DFT results

Q: What does PBEsol give for Si: silicon with 3 P added and 4 Si removed, in charge state +1, structure 59b6ed?
A: The energy from the start is -0.31 eV.